1. SiO2 on the polar faces of 4H-SiC, O dangling bond (backed by one Si) (charge 0; spin moment 1 μB; 3.3 Å into the amorphous SiO2 from the interface at the Si face (0001) of 4H-SiC; nearest its centre are O at 0.0 Å, Si at 1.7 Å and O at 2.6 Å) in a stack: PBEsol on HSE06 geometries (remark: atoms' shifts narrowly missed their lab check; one small model of the interface) defect-induced O 1s BE shift in the initial-state approximation (one atom, 0.0 Å from the defect center) 0.09 eV, defect-induced Si 2p BE shift in the initial-state approximation (one atom, 1.7 Å from the defect center) -0.27 eV, defect-induced O 1s BE shift in the initial-state approximation (one atom, 2.6 Å from the defect center) 0.10 eV, initial-state ΔBE(O 1s) due to the defect (avg. of 2 atoms, 2.7 Å from defect center) -0.07 eV, defect-induced O 1s BE shift in the initial-state approximation (one atom, 2.8 Å from the defect center) -0.48 eV, defect-induced O 1s BE shift in the initial-state approximation (one atom, 2.9 Å from the defect center) -0.31 eV
2. TiN(001)/a-ZrO2/TiN(001) stack with 5.2 extra O atoms per nm², interstitial O (1.9 Å into the amorphous ZrO2 from the electrode's outer plane; nearest its centre are O at 0.0 Å, Ti at 2.0 Å and Ti at 2.0 Å) in a stack: PBEsol on r2SCAN geometries (remark: atoms' shifts narrowly missed their lab check; one small model of the interface; includes a wider rearrangement of the stack) defect-induced O 1s BE shift in the initial-state approximation (one atom, 2.6 Å from the defect center) -0.12 eV, defect-induced Zr 3d BE shift in the initial-state approximation (one atom, 2.7 Å from the defect center) 0.28 eV, defect-induced N 1s BE shift in the initial-state approximation (one atom, 2.7 Å from the defect center) -0.24 eV, defect-induced O 1s BE shift in the initial-state approximation (one atom, 2.8 Å from the defect center) -0.06 eV, defect-induced Zr 3d BE shift in the initial-state approximation (one atom, 3.2 Å from the defect center) -0.62 eV, initial-state contribution to the defect-induced O 1s binding-energy shift ΔE_B of an individual atom 3.2 Å from the defect center (algebraically lower of 2 distinct shifts at that distance) -0.07 eV
3. amorphous Al2O3 on amorphous InGaZnO4, interstitial H (charge +1; 4.7 Å into the amorphous InGaZnO4 from the interface; nearest its centre are H at 0.0 Å, O at 1.0 Å and O at 1.7 Å) in a stack: PBEsol on HSE06 geometries (remark: atoms' shifts narrowly missed their lab check; one small model of the interface; includes a wider rearrangement of the stack) defect-induced O 1s BE shift in the initial-state approximation (one atom, 2.8 Å from the defect center) -0.02 eV, initial-state contribution to the defect-induced O 1s binding-energy shift ΔE_B of an individual atom 2.9 Å from the defect center (algebraically lower of 2 distinct shifts at that distance) 0.30 eV, defect-induced ΔE_B(O 1s) (initial state, one atom 2.9 Å from the defect center, higher of 2 distinct values there) 0.46 eV, defect-induced Zn 2p BE shift in the initial-state approximation (one atom, 3.0 Å from the defect center) 0.02 eV, defect-induced O 1s BE shift in the initial-state approximation (one atom, 3.2 Å from the defect center) 0.11 eV, defect-induced O 1s BE shift in the initial-state approximation (one atom, 3.4 Å from the defect center) 0.28 eV
4. a-HfO2/a-SiO2 stack, O vacancy with added F (charge +1; 0.1 Å into the amorphous HfO2 from the interface; nearest its centre are F at 0.0 Å, Si at 1.6 Å and Hf at 2.3 Å) in a stack: PBEsol on HSE06 geometries (remark: atoms' shifts narrowly missed their lab check; one small model of the interface) initial-state contribution to the defect-induced O 1s binding-energy shift ΔE_B of an individual atom 3.5 Å from the defect center (algebraically lower of 2 distinct shifts at that distance) 0.16 eV, defect-induced ΔE_B(O 1s) (initial state, one atom 3.5 Å from the defect center, higher of 2 distinct values there) 0.38 eV, defect-induced Hf 4f BE shift in the initial-state approximation (one atom, 3.5 Å from the defect center) 0.07 eV, defect-induced O 1s BE shift in the initial-state approximation (one atom, 3.6 Å from the defect center) 0.19 eV
5. a-SiO2/a-InGaZnO4 stack, O vacancy with added H (charge +2; spin moment 1 μB; 1.4 Å into the amorphous InGaZnO4 from the interface; nearest its centre are H at 0.0 Å, O at 1.0 Å and O at 2.5 Å) in a stack: PBEsol on HSE06 geometries (remark: atoms' shifts narrowly missed their lab check; one small model of the interface; includes a wider rearrangement of the stack; atoms move off their sites; the passivant doesn't stay bonded at the defect) initial-state contribution to the defect-induced O 1s binding-energy shift ΔE_B of an individual atom 2.8 Å from the defect center (algebraically lower of 2 distinct shifts at that distance) -0.02 eV, defect-induced ΔE_B(O 1s) (initial state, one atom 2.8 Å from the defect center, higher of 2 distinct values there) 0.41 eV, defect-induced Zn 2p BE shift in the initial-state approximation (one atom, 3.1 Å from the defect center) -0.01 eV, defect-induced O 1s BE shift in the initial-state approximation (one atom, 3.1 Å from the defect center) 0.04 eV, defect-induced Ga 2p BE shift in the initial-state approximation (one atom, 3.2 Å from the defect center) 0.25 eV, initial-state contribution to the defect-induced O 1s binding-energy shift ΔE_B of an individual atom 3.3 Å from the defect center (algebraically lower of 2 distinct shifts at that distance) 0.37 eV
6. monoclinic HfO2(010) between TiN(001) electrodes with 3.7 more O per nm², O vacancy (4.3 Å into the monoclinic HfO2(010) from the electrode's outer plane; nearest its centre are Hf at 2.2 Å, O at 2.3 Å and O at 2.5 Å) in a stack: PBEsol on r2SCAN geometries (remark: atoms' shifts narrowly missed their lab check; one small model of the interface; includes a wider rearrangement of the stack) initial-state contribution to the defect-induced O 1s binding-energy shift ΔE_B of an individual atom 2.7 Å from the defect center (algebraically lower of 2 distinct shifts at that distance) -0.02 eV, defect-induced ΔE_B(O 1s) (initial state, one atom 2.7 Å from the defect center, higher of 2 distinct values there) 0.06 eV, defect-induced Hf 4f BE shift in the initial-state approximation (one atom, 2.9 Å from the defect center) 0.05 eV, defect-induced Hf 4f BE shift in the initial-state approximation (one atom, 3.0 Å from the defect center) -0.05 eV, initial-state contribution to the defect-induced O 1s binding-energy shift ΔE_B of an individual atom 3.1 Å from the defect center (algebraically lower of 2 distinct shifts at that distance) -0.05 eV, defect-induced ΔE_B(O 1s) (initial state, one atom 3.1 Å from the defect center, higher of 2 distinct values there) 0.06 eV
7. SiO2 on Si(110) (model 2), Si dangling bond (backed by three O) (charge +1; 3.2 Å into the amorphous SiO2 from the interface; nearest its centre are Si at 0.0 Å, O at 1.6 Å and O at 1.6 Å) in a stack: PBEsol on HSE06 geometries (remark: atoms' shifts narrowly missed their lab check; one small model of the interface) defect-induced ΔE_B(O 1s) (initial state, one atom 3.7 Å from the defect center, higher of 2 distinct values there) 1.16 eV, initial-state contribution to the defect-induced O 1s binding-energy shift ΔE_B of an individual atom 3.8 Å from the defect center (algebraically lower of 2 distinct shifts at that distance) 0.62 eV, defect-induced ΔE_B(O 1s) (initial state, one atom 3.8 Å from the defect center, higher of 2 distinct values there) 0.98 eV